Computed values

Compound; Symmetry; System; lab value; Method; Remark; Result
CdGeN₂; I-42d; (101) surface plane, a half layer of N termination above Cd; -; r²SCAN; -; surface energy 1.80 J m-2
Ge₃NiSr; I4mm; (100) surface plane, Ge3NiSr termination above Ge3NiSr; -; r²SCAN; -; "out-of-plane displacement of outer strontium atoms (positive away from the slab centre) 0.05 angstrom; out-of-plane displacement of outer nickel atoms (positive away from the slab centre) -0.25 angstrom"
Cu₂MgS₄Ti; I-42m; substitutional zinc on the copper site (ZnCu); -; r²SCAN with HSE06 band edges; further charges may be stable; "(+1/0) charge transition level above the VBM 1.63 eV; donor ionization energy (+1/0) 0.32 eV"
Ru₃Sb₂Zr₂; R3m; (01-15) surface plane, Ru termination above Zr and Ru; -; r²SCAN; -; workfunction 3.88 eV
Ce₂N₂Se; P-3m1; (10-10) surface plane, a half layer of Se termination above CeN, from the bulk band edges; -; HSE06; -; ionisation energy 5.71 eV
rock-salt LaS; Fm-3m; (100) surface plane, LaS termination above LaS; LaS (phase not stated): work function 3.73 eV (1500 K, thermionic emission); r²SCAN+rVV10; -; workfunction 2.13 eV
X2-O₅SiY₂; -; native oxygen interstitial (Oᵢ); -; r²SCAN with HSE06 band edges; further charges may be stable; "no. of unpaired electrons for defect charge +2 0.00; no. of unpaired electrons for defect charge +1 1; no. of unpaired electrons for defect charge 0 0.00; no. of unpaired electrons for defect charge -2 0.00"
Mn₆ScSn₆; P6/mmm; neutral manganese vacancy (VMn), Mn-rich; -; r²SCAN; -; defect formation enthalpy ΔHf 0.71 eV